First-principles data

crystal  space group  case  functional  result  experimental value
Ag  Fm-3m  -  MACE-MPA-0 (machine-learned potential)  shear modulus (Hill average) 26.23 GPa; Young's modulus (Hill average) 71.14 GPa; elastic constant C11 100.3 GPa; elastic constant C12 73.51 GPa; elastic constant C44 40.98 GPa  shear modulus 28.6 GPa, Young's modulus 76 GPa (fcc, annealed), C11 124 GPa (fcc, 298 K), C12 89.7 GPa (single crystal, 293 K, isothermal), C44 46.1 GPa (single crystal)
Pt6ZnAl  P4/mmm  -  MACE-MPA-0 (machine-learned potential)  shear modulus (Hill average) 73.47 GPa; Young's modulus (Hill average) 197.9 GPa; elastic constant C11 331.5 GPa; elastic constant C12 128.4 GPa; elastic constant C13 185.6 GPa; elastic constant C33 274.3 GPa  -
tetragonal copper zinc zirconium sulfide (Cu2ZnZrS4)  I-4, tetragonal  -  DFT-PBE  shear modulus (Hill average) 18.88 GPa; Young's modulus (Hill average) 52.08 GPa; elastic constant C11 88.25 GPa; elastic constant C12 61.75 GPa; elastic constant C13 63.71 GPa  -
tetragonal Mn-Ni compound MnNi2  I4/mmm, tetragonal  -  PET-OMat-S (machine-learned potential)  shear modulus (Hill average) 61.43 GPa; Young's modulus (Hill average) 159.5 GPa; elastic constant C11 212.6 GPa; elastic constant C12 50.64 GPa; elastic constant C13 120.8 GPa; elastic constant C33 189.8 GPa  -
orthorhombic bismuth vanadium oxide (BiVO4)  Cmmm, orthorhombic  -  PET-OMAD-S (machine-learned potential)  shear modulus (Hill average) 69.24 GPa; Young's modulus (Hill average) 181.2 GPa  -
monoclinic AlCuSSe  Cc, monoclinic  -  PET-MAD-S 1.6+D3(BJ) (machine-learned potential)  shear modulus (Hill average) 31.00 GPa; Young's modulus (Hill average) 82.11 GPa; Poisson's ratio (Hill average) 0.325; longitudinal speed of sound in a polycrystal 5.280 km/s; transverse speed of sound in a polycrystal 2.691 km/s; elastic Debye temperature 333.3 K  -
trigonal Nb2MoCN2  P3m1, trigonal  -  PET-OMAD-S (machine-learned potential)  shear modulus (Hill average) 63.46 GPa; Young's modulus (Hill average) 176.9 GPa; elastic constant C11 416.4 GPa; elastic constant C12 191.7 GPa; elastic constant C13 229.1 GPa; elastic constant C33 360.0 GPa  -
trigonal B2NP  P3m1, trigonal  -  DFT (LDA)  shear modulus (Hill average) 204.5 GPa; Young's modulus (Hill average) 472.7 GPa; elastic constant C11 491.0 GPa; elastic constant C12 88.54 GPa; elastic constant C13 58.27 GPa  -
monoclinic lithium manganese iron oxide (Li2MnFeO4)  P2, monoclinic  -  PET-OMat-S (machine-learned potential)  shear modulus (Hill average) 61.48 GPa; Young's modulus (Hill average) 155.9 GPa; Poisson's ratio (Hill average) 0.268; longitudinal speed of sound in a polycrystal 6.848 km/s; transverse speed of sound in a polycrystal 3.854 km/s; elastic Debye temperature 603.6 K  -
TiRu  Pm-3m  on the lattice of HfRu  MACE-MPA-0 (machine-learned potential)  shear modulus (Hill average) 63.71 GPa; Young's modulus (Hill average) 157.0 GPa; elastic constant C11 239.8 GPa; elastic constant C12 26.70 GPa; elastic constant C44 44.54 GPa; Poisson's ratio (Hill average) 0.232  -
rhombohedral ordered GaTe0.5Se0.5  R3m, rhombohedral  -  DFT (LDA)  shear modulus (Hill average) 17.72 GPa; Young's modulus (Hill average) 44.48 GPa; elastic constant C11 88.94 GPa; elastic constant C12 22.26 GPa; elastic constant C13 13.56 GPa  -
hexagonal Fe-Pd compound FePd  P-6m2, hexagonal  -  MACE-MPA-0 (machine-learned potential)  shear modulus (Hill average) 60.35 GPa; Young's modulus (Hill average) 161.5 GPa; elastic constant C11 254.2 GPa; elastic constant C12 140.2 GPa; elastic constant C13 99.06 GPa; elastic constant C33 310.7 GPa  -
triclinic Si3CO8  P1, triclinic  -  MACE-MPA-0 (machine-learned potential)  shear modulus (Hill average) 28.76 GPa; Young's modulus (Hill average) 71.49 GPa; Poisson's ratio (Hill average) 0.243; longitudinal speed of sound in a polycrystal 6.334 km/s; transverse speed of sound in a polycrystal 3.692 km/s; elastic Debye temperature 497.6 K  -
cubic Co-Pb compound CoPb  Pm-3m, cubic  on the lattice of CoSn  PET-OMat-S (machine-learned potential)  shear modulus (Hill average) 21.34 GPa; Young's modulus (Hill average) 61.14 GPa; elastic constant C11 206.2 GPa; elastic constant C12 124.5 GPa; elastic constant C44 13.38 GPa; Poisson's ratio (Hill average) 0.433  -
gamma-InSe  -  -  r2SCAN+D3(BJ)-ATM  shear modulus (Hill average) 14.50 GPa; Young's modulus (Hill average) 36.60 GPa; elastic constant C11 70.19 GPa; elastic constant C12 22.61 GPa; elastic constant C13 10.90 GPa  -
tetragonal sodium tantalum niobium oxide (Na2TaNbO6)  P4/mmm, tetragonal  -  MACE-MPA-0 (machine-learned potential)  shear modulus (Hill average) 99.60 GPa; Young's modulus (Hill average) 252.8 GPa; energy relative to the Pm structure 5.52 meV/atom; Poisson's ratio (Hill average) 0.269; longitudinal speed of sound in a polycrystal 7.633 km/s; transverse speed of sound in a polycrystal 4.289 km/s  -